Sc<sub>2</sub>SSe<sub>2</sub> in Immm was studied in DFT (PBEsol) (remark: without LO-TO splitting), where its ω<sub>max</sub>(Γ) equals 294 cm^-1.